DFT results

r²SCAN+rVV10 run on vacuum-separated ZrO2 (100) slab containing 6 cation layers and constructed from the monoclinic structure (space group P21/c), with 1 × (O replaced by NH) on each face per 28 Å² cell (remark: not checked against measurements) finished: avg. bond length of surface O (CN = 2) = 2.00 Å, average Bader charge on surface O atoms bonded to 2 cations = -1.24 e, avg. bond length of surface O (CN = 4) = 2.24 Å, average Bader charge on surface O atoms bonded to 4 cations = -1.39 e, mean bond distance from surface OH to its 2 neighbouring cations = 2.17 Å, mean Bader charge of surface μ_2-OH = -0.70 e
r²SCAN+rVV10 run on polar o-phase (Pca21) HfO2 (111) film with 5 layers of metal ions and vacuum on both sides, polar axis c, with 1 × (OH⁻ added on the positive face and H⁺ added on the negative face) per 45 Å² cell (remark: not checked against measurements) finished: average metal–oxygen bond distance for O bonded to 2 cations at the negatively poled surface = 2.00 Å, mean Bader charge on O atoms coordinated to 2 cations on the negatively poled surface = -1.28 e, average metal–oxygen bond distance for O bonded to 3 cations at the negatively poled surface = 2.14 Å, mean Bader charge on O atoms coordinated to 3 cations on the negatively poled surface = -1.33 e, average metal–oxygen bond distance for O bonded to 4 cations at the negatively poled surface = 2.17 Å, mean Bader charge on O atoms coordinated to 4 cations on the negatively poled surface = -1.33 e
r²SCAN+rVV10 run on a free-standing (001) film of 6 cation layers cut from monoclinic (P21/c) Hf0.5Zr0.5O2, Hf and Zr in alternate planes, with 3 H2O taken up on each face per 27 Å² cell (remark: not checked against measurements; some molecules are loosely bound and turn easily; sensitive to the arrangement of H) finished: average M–O_2c bond length at the lower-vacuum-level surface = 2.01 Å, mean Bader partial charge of O with cation coordination number 2 at the lower-vacuum-level termination = -1.28 e, average M–O_3c bond length at the lower-vacuum-level surface = 2.10 Å, mean Bader partial charge of O with cation coordination number 3 at the lower-vacuum-level termination = -1.31 e, average bond length of 2-fold cation-coordinated OH at the termination with the lower vacuum level = 2.21 Å, average partial charge (Bader) on OH attached to 2 cations on the face where the vacuum level is lower = -0.70 e